Simulation summary

When the (100) surface of orthorhombic NiGe (space group Pnma) (10.6 Å film) is calculated with PBEsol, the surface energy γ is 2.0 J/m2. We ran GFN1-xTB (tight binding) on trigonal Sn5SiGe6 (space group #156) and found that its isotropic shear modulus μ (Hill approximation) is 19.69 GPa, its modulus of elasticity (Hill average) is 53.35 GPa, its elastic constant C11 is 82.97 GPa, its elastic constant C12 is 48.91 GPa, its elastic constant C13 is 41.19 GPa and its elastic constant C33 is 128.6 GPa. We ran HSE06@PBE on the (110) surface of AgO4I (space group I-42m) (7.4 Å film) and found that its calculated smallest direct gap is 2.563 eV. We ran PBEsol on a neutral oxygen monovacancy (VO) (next to 2 Hf) in tetragonal ZrHfBa2O6 (space group #123) (supercell of 30 atoms) and found that its average displacement of first-nearest-neighbor atoms away from the defect site is 0.014 angstrom and its largest displacement magnitude among host-lattice atoms is 0.068 angstrom. We ran PBE on the (100) surface of TaW (space group P2/m) (6.6 Å film) and found that its electron work function is 3.9 eV. When a (10-10) slab of trigonal ordered Sn0.25Ge0.75 (space group #164) (14.4 Å film with H-terminated surfaces) is calculated with r2SCAN, the nucleus-to-nucleus film thickness excluding hydrogen atoms is 13.40 angstrom and the d_min (non-H atoms only) is 2.433 angstrom. When tetragonal LaC2 (space group I4/mmm) is calculated with r2SCAN, the heat of formation is -0.4 eV per atom. As measured, LaC2 (I4/mmm) has a formation enthalpy of -17 kcal/mol, or -0.246 eV/atom (298 K). We ran PBE on a neutral tantalum monovacancy (VTa) (site 2 of 3) in hexagonal TaC (space group #186) (36-atom simulation cell, Ta-rich chemical potentials) (remark: doubtful: it includes the strain energy of another functional's geometry) and found that its defect formation enthalpy ΔH_f is 4.4 eV. We ran r2SCAN on the (110) surface of LiRhAl2 (space group Fm-3m) (8.5 Å film) (remark: doubtful: it includes the strain energy of another functional's geometry) and found that its surface energy γ is 1.4 J/m2. We ran r2SCAN on an arsenic atom occupying a carbon lattice site (AsC) in tetragonal Ti3C2F (space group #115) (1 of 8 replaced) and found that its density of states within about 0.4 eV of the Fermi energy is 0.607 states/eV per atom. We ran PBE on a (11-20) slab of rhombohedral Ba2N (space group #166) (4.0-Å-thick slab) and found that its electron work function is 1.7 eV. When a two-dimensional crystal of rhombohedral NbSe2 (space group #166) (number of layers: 1) is calculated with PBE+D3(BJ), the density of states within about 0.2 eV of the Fermi energy is 0.691 states/eV per atom. We ran PBE on a two-dimensional crystal of Bi2SrO4 and found that its heat of formation is -1.7 eV per atom. When SnPtS4 (space group P2/m) is calculated with LDA (remark: doubtful: it includes the strain energy of another functional's geometry), the heat of formation is -0.6 eV per atom. When rhombohedral NiCoLa2 (space group #160) is calculated with PBE, the heat of formation is -0.2 eV per atom. We ran PBE on a (11-20) slab of rhombohedral ordered PbS0.5Se0.5 (space group #166) (8.6-Å-thick slab) and found that its nearest-neighbor distance averaged over all atoms is 2.793 angstrom, its slab thickness between the outermost nuclei is 6.497 angstrom and its smallest interatomic separation is 2.753 angstrom. When a neutral bromine monovacancy (VBr) in tetragonal BiOBr (supercell of 24 atoms) is calculated with rVV10 (remark: doubtful: the moment doesn't fit the electron count, so bands are partly filled on this k-mesh), the calculated maximum gap around the Fermi energy is 1.855 eV and the calculated E_LUMO − E_HOMO is 0.000 eV. In experiments on undoped BiOBr (P4/nmm), the optical gap is 2.84 eV (Tauc plot). When a (110) slab of 3C-SiC (space group #216) (9.3 Å film with H-terminated surfaces) is calculated with PBEsol, the VBM depth below vacuum is 5.1 eV. When orthorhombic TaTiN (space group #65) is calculated with PBE, the density of states within about 0.2 eV of the Fermi energy is 0.554 states/eV per atom. When a thin (110)-oriented layer of HgSr (thickness: approx. 8 Å) is calculated with PBE+D3(BJ), the electron work function is 2.8 eV. We ran PET-OMat-S (machine-learned potential) on Na3MnCAsO7 (space group P21/m) and found that its average volume per atom is 13 Å3/atom. When a (001) slab of rutile HfO2 (space group #136) (9.6-Å-thick slab) is calculated with PBE, the conduction band minimum below the vacuum level is 2.1 eV. Experimentally, HfO2 (phase not stated) has an electron affinity of 2.5 eV. We ran PBE on a thin (110)-oriented layer of ordered InTe0.5Se0.5 (film thickness ~9 Å, {100}-oriented with respect to the parent cubic axes) (remark: doubtful: the k-mesh, or the interpolation on it, may be too coarse) and found that its electron work function is 4.3 eV. We ran LDA on a sheet of r-BN (space group R3m) (2 layers) (remark: doubtful) and found that its VBM depth below vacuum is 6.0 eV.